{"compound": "amorphous SiO2 with 4.1 OH per 100 Å² of surface", "system": "reaction O-H* + Ru(EtCp)2 → O-Ru(EtCp)* + EtCpH (Ru(EtCp)2 = bis(ethylcyclopentadienyl)ruthenium) at a full inhibitor layer of (3-aminopropyl)triethoxysilane (bound by APTES + H* → SiC7H18NO2* + C2H6O; 1.4 per nm²), at a gas pressure of 10 Pa, in a 1.45 nm² simulation cell", "method": "transition-state theory on optB88-vdW//r2SCAN+rVV10", "remark": "not checked against measurements; one patch of a glass that a learned potential made; the separated products may be too high; the slab has a lower form; with estimated vibrations", "Arrhenius activation energy of desorption of the gaseous product (250 °C) [eV]": 0.67, "log10 of the rate constant of desorption of the gaseous product in s⁻¹ (250 °C)": 11.3}